Calculations on interstitial oxygen in amorphous gallium zinc oxide (Ga:Zn = 5:1) (mean over sites) with HSE06 (relaxed in HSE06) + transition-state theory with r²SCAN prefactors (remark: a learned potential made the glass; not checked against measurements; a lower hop is often missed) yield a log₁₀(k/s⁻¹) for the lowest-barrier hop of the excess oxide ion, q = -2, 100 °C of -0.6, a log₁₀(k/s⁻¹) for the lowest-barrier hop of the excess oxide ion, q = -2, 250 °C of 3.4 and a log₁₀(k/s⁻¹) for the lowest-barrier hop of the excess oxide ion, q = -2, 400 °C of 5.6.

With HISS + transition-state theory with r²SCAN prefactors, we obtain for interstitial hydrogen in amorphous indium gallium tin oxide (In:Ga:Sn = 4:1:1) (mean over sites) (remark: a learned potential made the glass; not checked against measurements) a log10 of the intersite proton jump rate in Hz at 100 °C, lowest-barrier hop between O sites, charge state +1 of 1.8, a log10 of the intersite proton jump rate in Hz at 250 °C, lowest-barrier hop between O sites, charge state +1 of 5.1 and a log10 of the intersite proton jump rate in Hz at 400 °C, lowest-barrier hop between O sites, charge state +1 of 6.9.

Calculations on F_O in amorphous Ga-Zn oxide (Ga:Zn = 1:2) (mean over sites) with DD-PBE0 + transition-state theory with r²SCAN prefactors (remark: a learned potential made the glass; not checked against measurements; a lower hop is often missed; one hop doesn't show how mobile it is) yield a log10(rate/s⁻¹) of the lowest-barrier F hop to a new site, q = +1, T = 100 °C of -10.5, a log10(rate/s⁻¹) of the lowest-barrier F hop to a new site, q = +1, T = 250 °C of -3.7 and a log10(rate/s⁻¹) of the lowest-barrier F hop to a new site, q = +1, T = 400 °C of 0.1.

Calculations on a substitutional H on an O site in amorphous indium tin oxide (In/Sn = 5/1) (mean over sites) with r²SCAN + transition-state theory (remark: a learned potential made the glass; not checked against measurements; in r2SCAN it would probably ionise first at some sites) yield a common logarithm of the jump frequency in s⁻¹, lowest-barrier step from H on a metal to a hydroxyl group, charge +1, 100 °C of -1.2, a common logarithm of the jump frequency in s⁻¹, lowest-barrier step from H on a metal to a hydroxyl group, charge +1, 250 °C of 2.9 and a common logarithm of the jump frequency in s⁻¹, lowest-barrier step from H on a metal to a hydroxyl group, charge +1, 400 °C of 5.3.